DFT results

HISS+SOC predicts that the point defect Vac_Se (q = 0) (next to 4 Pb and 2 Sn) in MgPb2Sn2Se5 [Imm2] (30-atom cell) has a computed largest energy gap near the Fermi level of 0.433 eV and a computed gap between the highest occupied and lowest unoccupied levels of 0.433 eV.